Calculated properties

cadmium zinc gallium oxide (CdZnGa4O8) (C2/m, monoclinic) by GGA-PBE → unit cell dimension a 10.41 Å, unit-cell edge length b 6.151 Å, cell parameter along the c axis 5.995 Å, density 6.114 g/cc, avg. NN distance rNN 1.961 Å, conventional unit-cell parameter β 124.2 deg
niobium monophosphide (NbP) (Pnma, orthorhombic) by GGA-PBEsol → unit cell dimension a 5.959 Å, unit-cell edge length b 3.295 Å, cell parameter along the c axis 6.452 Å, density 6.494 g/cc, avg. NN distance rNN 2.480 Å, shortest interatomic distance involving Nb 2.480 Å; vs measured: NbP (α): density 6.4 g/cm³ (X-ray)